[r2SCAN+rVV10] (111) surface of iridium with 25% of its fcc hollows occupied by oxygen in a 2×2 superstructure, C atom (bonded to H and 2 C, and to O of the surface) of intact adsorbed CpH, coverage 0.98 per nm² (remark: a bond of the surface opens): C–H bond length = 1.09 Å, shortest C–C bond length = 1.54 Å, maximum C–C bond length = 1.55 Å, C–O bond length to the surface = 1.43 Å, height relative to the topmost heavy atom of the surface before adsorption = 1.4 Å
[r2SCAN+rVV10] hydroxylated monoclinic ZrO₂(-111) surface (4.5 bridging OH/nm²), C atom (bonded to 3 H and C) of intact adsorbed butanal, coverage 0.75 per nm² (remark: a bond of the surface opens): C–H bond length = 1.09 Å, d(C–C) = 1.52 Å, height relative to the topmost heavy atom of the surface before adsorption = 3.9 Å
[r2SCAN+rVV10] bare Cu(111), C atom (bonded to 2 H and 2 C; one of 4 alike) of intact adsorbed HexSH, coverage 0.67 per nm²: C–H bond length = 1.10 Å, d(C–C) = 1.52 Å, height relative to the topmost heavy atom of the surface before adsorption = 3.4 Å
[r2SCAN+rVV10] OH-terminated α-cristobalite SiO₂(101) bearing 4.9 single Si–OH groups per square nanometer, C atom (in a molecule with no bond to the surface; bonded to H, 2 C and Zr; one of 5 alike) of intact adsorbed ZrCp(NMe2)3, coverage 0.61 per nm² (remark: at best metastable, as a reacted form is lower): C–H bond length = 1.08 Å, shortest C–C bond length = 1.41 Å, maximum C–C bond length = 1.42 Å, C–Zr bond length = 2.51 Å, height relative to the topmost heavy atom of the surface before adsorption = 2.1 Å
[r2SCAN+rVV10] surface-hydroxylated anatase TiO₂(001) (4.7 OH_t/nm²), C atom (bonded to 3 H and C; one of 3 alike) of intact adsorbed NEt3, coverage 0.78 per nm² (remark: the real surface's full reconstruction is left out; at best metastable, as a reacted form is lower): C–H bond length = 1.09 Å, d(C–C) = 1.52 Å, height relative to the topmost heavy atom of the surface before adsorption = 1.4 Å
[r2SCAN+rVV10] hydroxylated monoclinic HfO₂(001) surface (7.6 bridging OH/nm²), C atom (in C11H24HfN3; bonded to 3 H and N; C-N 1.47 Å; one of 2 alike) of reacted HfCp(NMe2)3 (turned into C11H24HfN3 (with H from the slab, on Hf and O)), coverage 0.95 per nm² (remark: other products may be lower): C–H bond length = 1.09 Å, height relative to the topmost heavy atom of the surface before adsorption = 1.8 Å
[r2SCAN+rVV10] bare InP (110) substrate, C atom (in C2H6In; bonded to 3 H and In; C-In 2.17 Å) of the adsorbed product of the step InMe3 → InMe2* + Me*, coverage 0.68 per nm² (remark: the product may have lower forms): C–H bond length = 1.09 Å, height relative to the topmost heavy atom of the surface before adsorption = 1.6 Å
[r2SCAN+rVV10] Si(100)-(2×1), with one OH and one H on each dimer, and every OH on the same side of the row, C atom (in C12H31MoN4; bonded to 3 H and C; one of 6 alike) of reacted Mo(NtBu)2(NMe2)2 (turned into C12H31MoN4 (with H from the slab, on O)), coverage 0.42 per nm² (remark: the surface is metastable, as it has a lower form; other products may be lower): C–H bond length = 1.09 Å, d(C–C) = 1.53 Å, height relative to the topmost heavy atom of the surface before adsorption = 5.6 Å